Computed values

When a (100)-oriented surface of InAlSb$_{2}$ (indium aluminum antimonide) in #115 (film 20.2 angstroms in thickness) is calculated with SOGGA, the ionization energy is 4.53 eV.
We ran r2SCAN+D3(BJ) on a 2D sheet of PoBiBr in #156 (2 ML) (remark: doubtful) and found that its ionization energy is 4.35 eV.